Calculations on a neutral vacant F site in CdPtF6 (R-3) (supercell size: 32 atoms, reference: pure elements) with SevenNet-l3i5 (machine-learned potential) yield a defect formation enthalpy ΔHf of 2.9 eV.